First-principles data

With r²SCAN, we obtain for hafnium on a lattice site in Ge (neutral charge state, relaxed off-site Hf, interstitial-vacancy-like configuration) (remark: rough, as its electronic state depends on the k-points) a Hf–Ge distance (10th nearest Ge among the neighbors of Hf and of its original site) of 4.26 angstrom and a Hf–Ge bond-stretching force constant (10th closest Ge atom among the neighbours of Hf and of its original site) of 0.3 eV/Å².